Calculated properties

[MACE-MPA-0 (machine-learned potential)] SrCu3SO3 in Pm, no. 6 (remark: doubtful: the cell and its end members may not have kept one structure): energy of mixing from SrCu3O4 and SrCu3S4 in the Cmmm structure = 94.72 meV/atom